First-principles data

compound & symmetry & functional & result \\
\hline
HgCd3S2Se2 & R3m & PET-OMAD-S (machine-learned potential) & elastic tensor component C44 12.89 GPa; polycrystalline Poisson's ratio ν (Hill average) 0.375; polycrystalline P-wave velocity 3.553 km s⁻¹; polycrystalline shear wave velocity 1.591 km s⁻¹; Debye temperature Θ_D from the average sound velocity 179.1 K \\
half-Heusler TaCoSn & F-43m & LDA & elastic tensor component C44 85.64 GPa; polycrystalline Poisson's ratio ν (Hill average) 0.284; polycrystalline P-wave velocity 5.200 km s⁻¹; polycrystalline shear wave velocity 2.856 km s⁻¹; Debye temperature Θ_D from the average sound velocity 371.8 K \\
SrAl2Sb2 & R-3m, #166 & PET-OMat-S (machine-learned potential) & elastic tensor component C44 28.41 GPa; polycrystalline Poisson's ratio ν (Hill average) 0.242; polycrystalline P-wave velocity 4.294 km s⁻¹; polycrystalline shear wave velocity 2.506 km s⁻¹; Debye temperature Θ_D from the average sound velocity 264.7 K \\
ordered Ga0.2Sc0.8N & I-4, #82 & PET-MAD-S 1.6 (machine-learned potential) & elastic tensor component C44 71.26 GPa; max. Γ phonon freq. (computed cell) 602.9 cm^-1; polycrystalline Poisson's ratio ν (Hill average) 0.360; polycrystalline P-wave velocity 7.250 km s⁻¹; polycrystalline shear wave velocity 3.394 km s⁻¹; Debye temperature Θ_D from the average sound velocity 473.9 K \\